DFT results

CH₃CHCH₂* dissociation to CH₃CCH₂* + H* on Ni-terminated δ-Ni₂Si(100) (cell axes ordered b < a < c); harmonic transition-state theory on rev-vdW-DF2 (remark: this method missed its lab check on barriers); log10 k_fwd (s⁻¹) at 200 °C: 3.6; log10 k_fwd (s⁻¹) at 300 °C: 5.1; log10 k_fwd (s⁻¹) at 400 °C: 6.3; base-10 logarithm of the per-site reverse rate constant in s⁻¹ at 300 °C and unit coverages: 9.7; log10 γ at 300 °C, γ = reaction probability per gas-surface collision: -0.4
vacant O site in amorphous In–Ga oxide (In:Ga = 1:2), structure 1, 180 atoms per cell; HSE06 + transition-state theory with r²SCAN prefactors (remark: a learned potential made the glass; not checked against measurements; a lower path may be missing); defect diffusivity at 100 °C in charge state +2, as log10(D in cm²/s): -18.0; defect diffusivity at 200 °C in charge state +2, as log10(D in cm²/s): -14.2; defect diffusivity at 300 °C in charge state +2, as log10(D in cm²/s): -11.7; defect diffusivity at 400 °C in charge state +2, as log10(D in cm²/s): -10.0
reaction RuO(cymene)* → Ru(cymene)* + O* on Ru(10-15), cymene: p-cymene; rev-vdW-DF2 (remark: the barrier may be far too high, as the path may not begin at the reactant's lowest pose); breaking Ru-O bond distance at the TS: 2.33 Å; magnitude of the TS imaginary frequency with the slab atoms held fixed: 127 cm⁻¹; net Bader charge of the adsorbate at the transition state: -0.89 e; change in forward activation energy on including zero-point energy: 0.02 eV
rutile TiO2 with 2 Al for Ti and 1 O vacancy in 8 formula units, lowest arrangement found, (110) film clamped to the lattice of SnO2, space group P1; r²SCAN+rVV10 (remark: not checked against measurements); mean distance between aluminum and its coordinating neighbours: 1.916 Å; length of the shortest bond to any aluminum atom: 1.819 Å; effective coordination number (ECoN) of Al: 5.3; maximum atomic displacement of Al relative to its ideal position: 0.37 Å; mean distance between titanium and its coordinating neighbours: 1.902 Å; length of the shortest bond to any titanium atom: 1.763 Å
the aqueous cleavage of the Ga-As bond of Ga(OH)2(H2O)-AsH2 (a cluster model of GaAs) by acid hydrolysis with H3O⁺, 4 further explicit waters, etchant at 1 mol/L, hydrolysis; LC-ωPBE-D3(BJ)/SMD//B3LYP-D4 (remark: this method missed its lab check; no saddle was found, so a constrained structure stands in for it; in ωB97M-V/SMD it lies below a neighboring minimum, so is no barrier from that side; includes the metal's uptake of water; the metal may hold too few waters); free energy of the second transition state (Ga–As bond breaking) relative to the isolated reactants at 25 °C: 0.8 kJ mol⁻¹
bare Cu(111), reaction Ru(chd)(CO)3 → Ru(CO)3* + chd* (Ru(chd)(CO)3 = tricarbonyl(1,3-cyclohexadiene)ruthenium), 0.88 nm² cell; rev-vdW-DF2//r²SCAN+rVV10 (remark: r2SCAN+rVV10 missed its lab check on barriers; a lower path may exist; crowded by its periodic images); ETS relative to the separated reactants: -0.52 eV; largest barrier from a minimum on the path itself: 0.34 eV
gas-phase reaction SiI3OCH3 → SiHI3 + HCHO; transition-state theory on CCSD(T)//PBE0-D3(BJ) with Lindemann falloff (remark: the same calculation in ωB97M-V missed its lab check on main-group rates); log10 of the rate constant in s⁻¹ at 300 °C in 100 Pa of N₂: -17.2
excess Mo atom in non-crystalline TiO₂, Fermi level in the centre of the gap; r²SCAN+rVV10 on r²SCAN geometries (remark: not checked against measurements; a learned potential made the glass); most stable charge state: 6 e
gas-phase dissociative electron attachment e⁻ + HfEtCl2 → HfEtCl + Cl⁻; r²SCAN-D4//ωB97X-D3(BJ) (remark: not checked against measurements; the spin-orbit correction may lower a closed shell slightly too much); thermodynamic threshold energy at 0 K: 1.87 eV
Σ7 (321)[-111] symmetric tilt grain boundary in fluorite NiSi2; PBEsol + Landauer transport (remark: the same calculation in r2SCAN missed its lab check on pure metals' clean boundaries); area-normalized resistance: 3.37 fΩ m²; mean electron reflection probability: 66.6 %; G/A (Landauer): 0.1978 ×10¹⁵ S/m²
hydroxylated α-Al₂O₃(0001) surface with 15.3 bridging OH groups per nm², band of the C-H stretch of CH bonded to two C (the higher in wavenumber of 2 such; one mode per cell) at the reacting site after the step O-H* + Hf(MeCp)2Me(OMe) → O-Hf(MeCp)2(OMe)* + CH4, 1.4 nm² per periodic cell; DFT-PBEsol (remark: not checked against measurements; the product may have lower forms); out-of-plane IR intensity per cell: 7.3 km/mol
the reaction Ni(PF3)4(g) + SiH2I2(g) → NiSi(s) + 4 PF3(g) + 2 HI(g); RPBE//rev-vdW-DF2 (remark: this method missed its lab check, putting depositions too far uphill); ΔEel for the reaction: 1.74 eV; reaction free energy ΔG(T = 200 °C, pi = 1 bar for each gas): -1.38 eV; reaction free energy ΔG(T = 300 °C, pi = 1 bar for each gas): -1.95 eV; reaction free energy ΔG(T = 400 °C, pi = 1 bar for each gas): -2.52 eV
InGaZnO₄ in the amorphous phase, O vacancy (charge +1; the missing O was bonded to 3 In and 1 Zn; nearest metals In at 2.1 Å, In at 2.3 Å, In at 2.4 Å, Zn at 2.4 Å and Zn at 3.0 Å); LAK on r²SCAN geometries (remark: not checked against measurements; a learned potential made the glass; it may ionize in a larger cell; this form is never the stable one in HSE06); rms EPR linewidth ΔB_rms (whole pattern, In, Ga and H hyperfine structure): 333.7 mT; root-mean-square width of the entire electron spin resonance spectrum arising from indium, gallium and hydrogen hyperfine interactions (neglecting the nucleus that broadens it most): 49.3 mT; spin participation number divided by the number of atoms in the cell (N ≈ 170): 0.061
Si(111) with 100% of its topmost atoms present as Si–H (one H each), band of the Si-H stretch of SiH bonded to three Si (the lower in wavenumber of 2 such; one mode per cell) at the reacting site after the step Si-H* + SiMe3(NMe2) → Si-SiMe3* + HNMe2, 1.2 nm² per periodic cell; r²SCAN+rVV10 (remark: the product may have lower forms); mean bond distance of the stretching bonds: 1.497 Å; axial component of the bond's Cartesian interatomic force constant: 15.6 eV/Å²
methylated amorphous SiO₂ with 2.8 Si-CH₃/nm² and 1.4 OH/nm² (model of SiOCH), ethanethiol adsorbed, in-plane cell area 1.45 nm²; rev-vdW-DF2//r²SCAN+rVV10 (remark: not checked against measurements; one patch of a glass that a learned potential made; the slab may have a lower form); E_ads of the molecule (negative = bound): -0.61 eV
TiSi₂ (space group No. 70), Fe_Ti defect; DFT-r2SCAN (remark: not checked against measurements); heat of solution of iron (references: bulk Fe and bulk Ti): 2.03 eV
TaP (space group No. 109), free-standing (001) slab, 1.14 nm thick,, 8 atomic planes, top and bottom surfaces differ, upper one terminated by Ta; DFT-r2SCAN (remark: not checked against measurements; magnetic here, unlike the bulk, perhaps spuriously); excess energy with respect to bulk at 0 K: 0.446 eV atom⁻¹; effective surface energy γ_eff at 0 K (excess energy per nominal area): 2.59 J/m²
α-AlF₃, H_F defect, chemical potentials referenced to the elemental phases; rev-vdW-DF2 with HSE06 band edges (remark: not checked against measurements); energy of defect formation with the Fermi level at the gap centre: 4.96 eV; energetically most favorable charge state, Fermi level halfway between VBM and CBM: 0.00 e
gas-phase electron-impact ion-pair formation H₂O₂ + e⁻ → OH⁺ + OH⁻ + e⁻, parent molecule: hydrogen peroxide; r²SCAN-D4//ωB97X-D3(BJ) (remark: not checked against measurements); thermodynamic threshold energy at 0 K: 13.31 eV
surface reaction Ni(C₂H₄)Cl_ads → NiCl_ads + C₂H₄_ads at the Al/Ni-terminated (110) surface of NiAl; harmonic transition-state theory on optB88-vdW//rev-vdW-DF2 (remark: the same calculation in rev-vdW-DF2 missed its lab check on barriers; only an estimate, as no saddle converged); log10 k_fwd (s⁻¹) at 200 °C: 5.0; log10 k_fwd (s⁻¹) at 300 °C: 6.6; log10 k_fwd (s⁻¹) at 400 °C: 7.8; base-10 logarithm of the per-site reverse rate constant in s⁻¹ at 300 °C and unit coverages: 13.0
a-In–Ga–Zn–O with cation ratio In:Ga:Zn = 3:1:2, O atom (neighbours Ga at 1.86 Å (which has 4 O), Zn at 1.87 Å (4 O), In at 2.16 Å (5 O); 3.18 Å from the defect) at an O vacancy (charge +1; the missing O was bonded to 1 In and 2 Zn; nearest metals In at 2.0 Å, Zn at 2.1 Å, Zn at 2.2 Å, In at 3.3 Å and Ga at 3.5 Å); LAK on r²SCAN geometries (remark: not checked against measurements; a learned potential made the glass; this form is never the stable one in HSE06); isotropic hyperfine interaction constant of the ¹⁷O nucleus: -46.1 MHz; ¹⁷O hyperfine tensor eigenvalue closest to zero: -32.3 MHz; ¹⁷O hyperfine principal value (intermediate in magnitude): -32.5 MHz; largest-magnitude principal value of the ¹⁷O hyperfine tensor: -73.6 MHz
gas-phase ion-pair process e⁻ + SbCl₂(NCO) → SbCl₂⁺ + NCO⁻ + e⁻; B2GP-PLYP-D3(BJ)//ωB97X-D3(BJ) (remark: not checked against measurements); thermodynamic threshold energy at 0 K: 8.15 eV
a-In–Ga–Zn–O with cation ratio In:Ga:Zn = 1:3:6, O atom (bonded to 1 Ga and 3 Zn at 1.89 to 2.16 Å), quenched, defect-free, sample ID 1; r²SCAN with semicore states (remark: such values missed their lab check; a learned potential made the glass); ¹⁷O quadrupole coupling C_Q (eQV_zz/h): -2.04 MHz
N₂* dissociation to 2 N* on Si-terminated tetragonal MoSi₂(112) in the presence of preadsorbed nitrogen (9.7 atoms/nm²), slab cell with a surface area of 1.24 nm²; RPBE//rev-vdW-DF2 (remark: not checked against measurements; the surface itself rearranges; the layer rearranges into a lower form than its reference; the layer has a lower arrangement that the search missed; may include a further rebuilding of the surface); ΔE of reaction with adsorbates at infinite separation: -0.27 eV